DFT results

1. wurtzite GaN in P63mc, No. 186, P-for-N substitution complexed with a Mn-for-Ga substitution, charge +2, spin 1, about C3v symmetry, nucleus: Ga with 4 N at 1.94 to 1.98 Å, 4.82 Å from the atom with the most spin: HSE ⁶⁹Ga nuclear quadrupole coupling eQV_zz/h 12.8 MHz, η_EFG 0.00, local spin population from Voronoi analysis 0.001 electrons, Np↑ − Np↓ in the atom's PAW sphere 0.001 electrons
2. beta-Ga2O3 in C2/m, Ca on Ga's site next to In on Ga's site, charge 0, spin 1/2, on the Ga site with 6 O at a mean 2.00 Å and the Ga site with 6 O at a mean 2.00 Å, about C1 symmetry, nucleus: Ga with 6 O at 1.94 to 2.08 Å, 4.39 Å from the atom with the most spin: DD-PBE0 on HSE06 geometries ⁶⁹Ga nuclear quadrupole coupling eQV_zz/h 11.7 MHz, local spin population from Voronoi analysis 0.000 electrons